First-principles data

bimolecular oxidative-addition reaction between Ru(C6H6)(g) and HF(g) producing RuH(C6H6)F(g); CCSD(T)//ωB97X-D3(BJ) (ωB97X-V for some structures) (remark: the same calculation in ωB97M-V missed its lab check on transition metals' reaction enthalpies); reaction enthalpy ΔH_r (298 K) -165.5 kJ mol⁻¹
homogeneous gas reaction VOCl3 + SiCl2 → VO(SiCl3)Cl2 (bond insertion); CCSD(T)//ωB97X-D3(BJ) (remark: the same calculation in ωB97M-V missed its lab check on transition metals' reaction enthalpies; a species has a lower, rearranged form); reaction enthalpy ΔH_r (298 K) -130.8 kJ mol⁻¹
gas-phase ligand exchange B(CH3)3 + Si(CH3)3(N(CH3)2) → B(CH3)2(N(CH3)2) + Si(CH3)4; PW6B95-D3(BJ)//ωB97X-D3(BJ) (remark: not checked against measurements); reaction enthalpy ΔH_r (298 K) -76.4 kJ mol⁻¹
vapor-phase ligand metathesis of Si(CH2CH3)3(CH3) with Zn(C2H5)2 giving Si(CH2CH3)4 and Zn(C2H5)(CH3); r2SCAN-D4//ωB97X-D3(BJ) (remark: not checked against measurements); reaction enthalpy ΔH_r (298 K) -8.9 kJ mol⁻¹
the gas-phase protolysis MoCl4 + PH3 → Mo(PH2)Cl3 + HCl; PBE0-D3(BJ)//ωB97X-D3(BJ) (remark: the same calculation in ωB97M-V missed its lab check on transition metals' reaction enthalpies); reaction enthalpy ΔH_r (298 K) 57.3 kJ mol⁻¹
gas-phase Rh(hfac)(CO)2 + CH3OH oxidative addition yielding RhH(CH3O)(hfac)(CO)2, hfac: hexafluoroacetylacetonate; ωB97M-V//ωB97X-D3(BJ) (remark: this method missed its lab check on transition metals' reaction enthalpies; a species has a lower, rearranged form); reaction enthalpy ΔH_r (298 K) 99.3 kJ mol⁻¹; molar Gibbs energy change on reaction at 100 °C and a pressure of 1 bar 161.7 kJ mol⁻¹; molar Gibbs energy change on reaction at 200 °C and a pressure of 1 bar 178.8 kJ mol⁻¹; molar Gibbs energy change on reaction at 300 °C and a pressure of 1 bar 195.8 kJ mol⁻¹; molar Gibbs energy change on reaction at 400 °C and a pressure of 1 bar 212.7 kJ mol⁻¹
the gas-phase protolysis Ir(acac)(cod) + (CH3)3CNH2 → Ir((CH3)3CNH)(cod) + Hacac, Hacac: acetylacetone (enol), acac: acetylacetonate, cod: 1,5-cyclooctadiene; r2SCAN-D4//ωB97X-D3(BJ) (remark: the same calculation in ωB97M-V missed its lab check on transition metals' reaction enthalpies); reaction enthalpy ΔH_r (298 K) 145.4 kJ mol⁻¹
the gas-phase reaction MoOF4 + Si(NH2)4 → Mo(NHSi(NH2)3)(OH)F4, second reactant: a molecular model of an amino group; surface modeled: silicon nitride; r2SCAN-D4//ωB97X-D3(BJ) (remark: not checked against measurements; the new group bends back onto the metal, which a surface may not allow; a species has a lower, rearranged form); reaction enthalpy ΔH_r (298 K) 20.5 kJ mol⁻¹
gas-phase reaction CH3C(CH3)NCHCH2 → CH3C(CH2)NCHCH2 + H; ωB97M(2)//PBE0-D3(BJ) (remark: not checked against measurements); heat of reaction, ΔH, at 298 K 363.2 kJ mol⁻¹
homogeneous gas reaction HfI4 + SiHCl → Hf(SiHClI)I3 (bond insertion); PBE0-D3(BJ)//ωB97X-D3(BJ) (remark: the same calculation in ωB97M-V missed its lab check on transition metals' reaction enthalpies; the bond is only partly broken in the product); reaction enthalpy ΔH_r (298 K) -125.2 kJ mol⁻¹
gas-phase reaction Rh(acac) + SiHCl3 → RhH(SiCl3)(acac), acac: acetylacetonate; PW6B95-D3(BJ)//ωB97X-D3(BJ) (remark: the same calculation in ωB97M-V missed its lab check on transition metals' reaction enthalpies; a ground state's spin is unsure; the bond is only partly broken in the product); reaction enthalpy ΔH_r (298 K) -207.7 kJ mol⁻¹
gas-phase ligand exchange Ir(acac)(cod) + AlCl3 → Ir(cod)Cl + Al(acac)Cl2, acac: acetylacetonate, cod: 1,5-cyclooctadiene; r2SCAN-D4//ωB97X-D3(BJ) (remark: not checked against measurements); reaction enthalpy ΔH_r (298 K) -70.1 kJ mol⁻¹